Calculated properties

potassium cyanide (KCN) [P6₃mc] by DFT (r2SCAN) => ε_elec from r2SCAN 1.71
manganese gallium germanide Mn₂GaGe [P4/mmm], (103)-oriented surface by DFT (r2SCAN) => work function φ 4.37 eV
Mo₂SiO₇ [P2₁] by r2SCAN+rVV10 => mass density 4.26 g/cc, E_hull (compound itself excluded from the hull) 85 meV per atom, cohesive energy 6.00 eV atom⁻¹
BiTiOsO6 [R3], (01-12) surface by DFT (r2SCAN) (remark: may be polar) => γ_surf 0.85 J/m2
copper platinum germanide Cu₂PtGe [P4/mmm], no spin by DFT (r2SCAN) => average volume per atom 13.4 A^3/atom
Ga₂TeSe [Cm] by r2SCAN+rVV10 => average volume per atom 27.6 A^3/atom
lanthanum molybdenum nitride LaMoN₃ [Ama2], (100)-oriented surface by DFT (r2SCAN) => γ_surf 1.47 J/m2
calcium hafnium germanide CaHfGe₂ [Pnma] by DFT (r2SCAN) => average volume per atom 23.4 A^3/atom